Within r2SCAN, W₂TaMoN₄ (P2/m) (at 2.5 GPa) is found to have a V/N of 10.2 A^3/atom.
Within MACE-MPA-0 (machine-learned potential), SnCdO₃ (C2/m) (-2% biaxial strain in the (010) plane) is found to have a V/N of 14.1 A^3/atom.
Within r2SCAN, V₆La₄O₁₉ (C2) is found to have a magnetic moment per atom of 0.00 μB per atom.
NbHfN₂ (P-6m2) was studied in PBEsol, where its near-Fermi-level density of states (DOS, window half-width ≈ 0.2 eV) equals 0.411 states/eV per atom and its average electron speed at the Fermi level equals 3.602 10⁵ m/s.
ordered In₀.₅Ga₀.₅As₀.₇₅Sb₀.₂₅ (R3m) (+1.5% uniaxial strain along [0001]) was studied in r2SCAN, where its V/N equals 27.4 A^3/atom.
HgIn2Se4 (I-4) (+1.5% biaxial strain in the (001) plane, other dimensions held) was studied in PBE, where its hole effective mass (harmonic mean over directions) equals 0.236 m₀, its strain energy equals 2.023 meV atom⁻¹ and its half-trace of the in-plane stress tensor (compression negative) equals 0.711 GPa.
Within PET-OMat-S (machine-learned potential), ZrNi₃Cs₂F₁₂ (R-3m) is found to have a V/N of 17.1 A^3/atom.
CaGeO₃ (Pnma) (on the lattice of CaHfO3) was studied in LDA, where its average electron effective mass equals 0.62 m₀.